Computed values

Calculations on Sn6ScCa [P4/mmm] with r2SCAN yield a mean Bader charge (Ca) of 1.34 e, a mean Bader charge (Sc) of 1.44 e and a mean Bader charge (Sn) of -0.46 e.